HSE06 predicts that Zn2Si2AsP3 (space group C2) has a theoretical Eg^dir of 1.89 eV.
HSE06 predicts that ErAgTe2 (space group #156) (remark: 4f levels left out) has a theoretical Eg^dir of 2.51 eV and a bandgap calculated with spin–orbit coupling (SOC) of 1.51 eV.
HSE06 gives Zn3BeO4 (space group #121) a theoretical Eg^dir of 3.41 eV.
HSE06 predicts that In3AlO6 (space group #148) has a theoretical Eg^dir of 3.53 eV and a bandgap calculated with spin–orbit coupling (SOC) of 3.39 eV.
HSE06 gives Ba2CdAs2 (space group #72) a theoretical Eg^dir of 1.42 eV.
HSE06 gives ZnTe (space group P63mc) a theoretical Eg^dir of 2.34 eV. When ZnTe (cubic, F-43m) is measured, the band gap is 2.25 eV (300 K).
HSE06 predicts that BaDyCuTe3 (space group #63) (remark: 4f levels left out) has a theoretical Eg^dir of 1.46 eV.
HSE06 predicts that Mg5Se4S (space group Immm) has a theoretical Eg^dir of 2.71 eV.